First-principles data

Within r²SCAN, an In atom (bonded to 5 O and 1 H; to 6 O without the defect; 1.94 Å from the defect) at an O vacancy holding two H (charge +2; as one H on metal and a hydroxyl; the missing O was bonded to 4 In; nearest metals In at 1.9 Å, In at 2.0 Å, In at 2.4 Å, In at 2.6 Å and In at 3.3 Å) in amorphous In-Zn-O with In:Zn = 2:1 (remark: not checked against measurements; a learned potential made the glass; includes a lasting rearrangement of the glass; without the cell's charged background, about 0.2 eV higher per unit of positive charge; with the core hole its sign may differ) is found to have an initial-state ΔBE(In 1s) vs. the In mean in the defect-free film of 0.03 eV and an In 1s binding energy shift without final-state effects, relative to the same atom in the absence of the defect of 0.79 eV.

An In atom (bonded to 5 O; to 4 O without the defect; 3.81 Å from the defect) at an O vacancy (charge +2; the missing O was bonded to 4 In; nearest metals In at 1.8 Å, In at 2.4 Å, In at 2.9 Å, In at 3.0 Å and Zn at 3.2 Å) in amorphous In-Zn-O with In:Zn = 5:1 was studied in r²SCAN (remark: not checked against measurements; a learned potential made the glass; without the cell's charged background, about 0.2 eV higher per unit of positive charge; with the core hole its sign may differ), where its initial-state ΔBE(In 1s) vs. the In mean in the defect-free film equals 0.39 eV and its In 1s binding energy shift without final-state effects, relative to the same atom in the absence of the defect equals 0.14 eV.

An In atom (bonded to 6 O; 3.54 Å from the defect) at an O vacancy holding one H (charge +1; as H on metal; the missing O was bonded to 2 In and 2 Ga; nearest metals Ga at 1.8 Å, Ga at 2.1 Å, In at 2.5 Å, In at 2.6 Å and In at 3.6 Å) in amorphous phase of In-Ga-Zn-O with 3:2:1 cation stoichiometry was studied in r²SCAN (remark: not checked against measurements; a learned potential made the glass; without the cell's charged background, about 0.2 eV higher per unit of positive charge; with the core hole its sign may differ), where its initial-state ΔBE(In 1s) vs. the In mean in the defect-free film equals -0.46 eV and its In 1s binding energy shift without final-state effects, relative to the same atom in the absence of the defect equals -0.08 eV.